[BEEF-vdW] VGaO4 [No. 63], Ge_Ga center, 1 out of 6: total spin magnetic moment of the cell = 0.999 Bohr magnetons, max. atomic spin moment m_s = 0.263 Bohr magnetons
[HSE] In5Ga3As8 [Pm], neutral As vacancy (site 5 of 8), 32-atom cell (remark: doubtful): total spin magnetic moment of the cell = 0.250 Bohr magnetons, max. atomic spin moment m_s = 0.033 Bohr magnetons
[GGA-PBEsol] Al3In3P4As2 [No. 156], Va_P⁰ center (site 2 of 4), 36-atom host supercell (remark: doubtful): total spin magnetic moment of the cell = 0.500 Bohr magnetons, max. atomic spin moment m_s = 0.051 Bohr magnetons
[r²SCAN] Cu2CaSiS4 [No. 121], Pd_Cu center, 1 out of 8: total spin magnetic moment of the cell = 1 Bohr magnetons, max. atomic spin moment m_s = 0.474 Bohr magnetons
[GGA-PBEsol] Nb2MnBa3O9 [No. 164], Va_O⁰ center (next to 1 Mn and 1 Nb), 30-atom host supercell: total spin magnetic moment of the cell = 8 Bohr magnetons, max. atomic spin moment m_s = 4.045 Bohr magnetons
[GGA-PBEsol] fergusonite TaYO4 [No. 15], Al_Ta center, 1 out of 4: total spin magnetic moment of the cell = 2 Bohr magnetons, max. atomic spin moment m_s = 0.457 Bohr magnetons
[LDA] Al3In4P3As4 [No. 8], Ge_Al center (site 2 of 3), 1 out of 9 (remark: doubtful): total spin magnetic moment of the cell = 0.000 Bohr magnetons, max. atomic spin moment m_s = 0.000 Bohr magnetons
[GGA-PBEsol] Cr2TiHf2N5 [R-3m], neutral Cr-on-Ti antisite, 40-atom cell (remark: doubtful): total spin magnetic moment of the cell = 20.53 Bohr magnetons
[r²SCAN] rock-salt CdSe, Er_Cd center, 1 out of 16: total spin magnetic moment of the cell = 2.705 Bohr magnetons, max. atomic spin moment m_s = 2.607 Bohr magnetons
[r2SCAN+rVV10] In5ZnPd6 [No. 12], Co_Pd center (next to 7 In, 6 Pd and 1 Zn), 1 out of 12 (remark: doubtful): total spin magnetic moment of the cell = 1.865 Bohr magnetons
[LDA] YSeF [No. 194], As_Se center, 1 out of 8 (remark: doubtful): total spin magnetic moment of the cell = 0.098 Bohr magnetons, max. atomic spin moment m_s = 0.059 Bohr magnetons
[mBEEF] LiMnPO5 [P-1], neutral Mn vacancy (site 2 of 2), 32-atom cell (remark: doubtful: a reported test of magnetic order or of stability may not show what is said of it): total spin magnetic moment of the cell = 1 Bohr magnetons
[HSE] EuKSiS4 [No. 11], Ga_Si center, 1 out of 4 (remark: doubtful): total spin magnetic moment of the cell = 26.5 Bohr magnetons
[TASK] Cr2GaRbO8 [No. 12], Nb_Cr center, 1 out of 6: total spin magnetic moment of the cell = 0.996 Bohr magnetons, max. atomic spin moment m_s = 0.751 Bohr magnetons
[GGA-PBEsol] Cr2MnSrO8 [No. 147], vanadium incorporated on the Cr sublattice, 1 out of 6 (remark: not the ground state): total spin magnetic moment of the cell = 14 Bohr magnetons, max. atomic spin moment m_s = 3.446 Bohr magnetons
[r²SCAN] Ga4NP2As [No. 115], Si_As center, 1 out of 4 (remark: doubtful): total spin magnetic moment of the cell = 0.333 Bohr magnetons, max. atomic spin moment m_s = 0.078 Bohr magnetons
[HSE] Sc7YN8 [No. 123], C_N center (site 3 of 5), C doping level: 12.5% (remark: doubtful): total spin magnetic moment of the cell = 0.249 Bohr magnetons, max. atomic spin moment m_s = 0.122 Bohr magnetons
[SOGGA] TiCaGeO5 [No. 15], Ga_Ge center, 1 out of 4: total spin magnetic moment of the cell = 1 Bohr magnetons, max. atomic spin moment m_s = 0.218 Bohr magnetons
[r²SCAN] TlScK2I6 [No. 146], Te_I center (site 2 of 2), 1 out of 24: total spin magnetic moment of the cell = 1 Bohr magnetons, max. atomic spin moment m_s = 0.511 Bohr magnetons
[HSE12s] Sn2Pd9Fe [No. 123], H_i⁰ center, 24-atom host supercell: total spin magnetic moment of the cell = 9.043 Bohr magnetons, max. atomic spin moment m_s = 4.066 Bohr magnetons
[r²SCAN] reidite (ZrSiO4), Ru_Zr center, 1 out of 4: total spin magnetic moment of the cell = 2 Bohr magnetons
[LDA] ordered In0.375Ga0.625P0.875As0.125 [No. 25], In_P⁰ center (site 1 of 7), 32-atom host supercell (remark: doubtful): total spin magnetic moment of the cell = 0.000 Bohr magnetons
[GGA-PBEsol] chalcopyrite AlAgTe2, Zr_Al center, 1 out of 10: total spin magnetic moment of the cell = 1 Bohr magnetons, max. atomic spin moment m_s = 0.567 Bohr magnetons
[GGA-PBEsol] Nb2Cs5S4Br9 [No. 71], Va_Nb⁰ center, 40-atom host supercell: total spin magnetic moment of the cell = 1 Bohr magnetons, max. atomic spin moment m_s = 0.294 Bohr magnetons
[r2SCAN+D3(BJ)-ATM] Rb2KCu3As2 [R-3m], neutral Cu vacancy, 32-atom cell: total spin magnetic moment of the cell = 1 Bohr magnetons, max. atomic spin moment m_s = 0.134 Bohr magnetons
[r2SCAN+rVV10] C40 CrSi2, vanadium incorporated on the Cr sublattice, 1 out of 9: total spin magnetic moment of the cell = 0.938 Bohr magnetons, max. atomic spin moment m_s = 0.279 Bohr magnetons
[TASK] sodalite-type Al6Ca4O13, As_O center (3-fold site), 1 out of 26: total spin magnetic moment of the cell = 1 Bohr magnetons, max. atomic spin moment m_s = 0.410 Bohr magnetons
[WC] ordered Cd0.5Zn1.5SnO4 [No. 166], Cd_Sn⁰ center, 28-atom host supercell (remark: doubtful: a missing or small moment may come from starting with too little spin, or none): total spin magnetic moment of the cell = 0.000 Bohr magnetons, max. atomic spin moment m_s = 0.000 Bohr magnetons
[rVV10] HfS3 [P21/m], Ir substituting for Hf, 25% Ir: total spin magnetic moment of the cell = 1 Bohr magnetons, max. atomic spin moment m_s = 0.362 Bohr magnetons
[WC] gamma-TeO2 [No. 19], As_O center (next to 1 Te), 1 out of 16: total spin magnetic moment of the cell = 1 Bohr magnetons, max. atomic spin moment m_s = 0.310 Bohr magnetons
[BEEF-vdW] fergusonite LaNbO4 [C2/c], Ga substituting for Nb, 1 in 4: total spin magnetic moment of the cell = 2 Bohr magnetons, max. atomic spin moment m_s = 0.550 Bohr magnetons
[GGA-PBEsol] KP2BiSe6 [No. 4], Bi_Se⁰ center (site 5 of 6), 40-atom host supercell: total spin magnetic moment of the cell = 1 Bohr magnetons, max. atomic spin moment m_s = 0.192 Bohr magnetons